r2SCAN+rVV10 with HSE06 band edges gives Pnma PbCl2(001) on P21/c La2SiO5(100) (remark: this method missed its lab check) a conduction band offset of PbCl$_2$ with respect to La$_2$SiO$_5$ of -1.99 eV.